First-principles data

Compound  Theory  Remark  Si-C distance in the transition state (breaking bond) [Å]  Magnitude of the transition state's imaginary frequency (rigid slab) [cm-1]  Net Bader charge on the adsorbate in the transition state [e]  Zero-point correction to the forward barrier [eV]
loss of CH3 from adsorbed Si(CH3)3(N(C(CH3)(NCH3))(CH3)), giving adsorbed Si(CH3)2(N(C(CH3)(NCH3))(CH3)) and adsorbed CH3 on Co(0001)  rev-vdW-DF2  -  2.01  140  -0.41  -0.03
the reaction cyclo[CH(SiH3)CHCHCHCH]* → (Cp)* + SiH3* on Si-terminated Mo5Si3(110)  rev-vdW-DF2  it probably has a faster way to split  2.87  177  -1.39  -0.08